Computed values

crystal & space group & theory & result \\
\hline
KLiPa₂S₆ & R3 & r²SCAN with spin–orbit coupling & valence spin splitting 37 meV; conduction spin splitting 160 meV \\
Rb₃KAg₂H₆ & P-3m1 & r²SCAN with spin–orbit coupling & valence spin splitting 0.00 meV; valence spin splitting coefficient α 0.00 eV Å; conduction spin splitting 0.00 meV; conduction spin splitting coefficient α 0.00 eV Å \\
K2Cd3F8 & C2/m & r²SCAN with spin–orbit coupling & valence spin splitting 0.00 meV; valence spin splitting coefficient α 0.00 eV Å; conduction spin splitting 0.00 meV; conduction spin splitting coefficient α 0.00 eV Å \\
Ba₂CuO₂I & P2₁/m & r²SCAN with spin–orbit coupling & valence spin splitting 0.00 meV; valence spin splitting coefficient α 0.00 eV Å; conduction spin splitting 0.00 meV; conduction spin splitting coefficient α 0.00 eV Å \\
Rb₂Ra₂O₃ & C2/m & r²SCAN with spin–orbit coupling & valence spin splitting 0.00 meV; valence spin splitting coefficient α 0.00 eV Å; conduction spin splitting 0.00 meV; conduction spin splitting coefficient α 0.00 eV Å \\
RbSH·H₂O & Cmc2₁ & r²SCAN with spin–orbit coupling & valence spin splitting 0.00 meV; conduction spin splitting 0.00 meV \\
Ag₇S₂ClF₂ & Imm2 & r²SCAN with spin–orbit coupling & valence spin splitting 5 meV; valence spin splitting coefficient α 0.10 eV Å; conduction spin splitting 0.00 meV \\
Na₃ScSb₂S₆ & C2/m & r²SCAN with spin–orbit coupling & valence spin splitting 0.00 meV; valence spin splitting coefficient α 0.00 eV Å; conduction spin splitting 0.00 meV; conduction spin splitting coefficient α 0.00 eV Å \\
Y₄N₂S₃ & C2/m & r²SCAN with spin–orbit coupling & valence spin splitting 0.00 meV; valence spin splitting coefficient α 0.00 eV Å; conduction spin splitting 0.00 meV; conduction spin splitting coefficient α 0.00 eV Å \\
Cs₂ZnCl₄ & Pnma & r²SCAN with spin–orbit coupling & valence spin splitting 0.00 meV; valence spin splitting coefficient α 0.00 eV Å; conduction spin splitting 0.00 meV; conduction spin splitting coefficient α 0.00 eV Å \\
Na₆U₂Mo₄O₂₁ & P-1 & r²SCAN with spin–orbit coupling & valence spin splitting 0.00 meV; valence spin splitting coefficient α 0.00 eV Å; conduction spin splitting 0.00 meV; conduction spin splitting coefficient α 0.00 eV Å \\
CsRbNa₂Br₄ & P2/m & r²SCAN with spin–orbit coupling & valence spin splitting 0.00 meV; valence spin splitting coefficient α 0.00 eV Å; conduction spin splitting 0.00 meV; conduction spin splitting coefficient α 0.00 eV Å \\
SrZnOTe & P212121 & r²SCAN with spin–orbit coupling & valence spin splitting 0.00 meV; conduction spin splitting 0.00 meV \\
RhSBr & C2/m & r²SCAN with spin–orbit coupling & valence spin splitting 0.00 meV; valence spin splitting coefficient α 0.00 eV Å; conduction spin splitting 0.00 meV; conduction spin splitting coefficient α 0.00 eV Å \\
Au(H₅O₂)(NO₃)₄·H₂O & C2/c & r²SCAN with spin–orbit coupling & valence spin splitting 0.00 meV; valence spin splitting coefficient α 0.00 eV Å; conduction spin splitting 0.00 meV; conduction spin splitting coefficient α 0.00 eV Å \\
CsRb₂LiO₂ & Pnnm & r²SCAN with spin–orbit coupling & valence spin splitting 0.00 meV; valence spin splitting coefficient α 0.00 eV Å; conduction spin splitting 0.00 meV; conduction spin splitting coefficient α 0.00 eV Å \\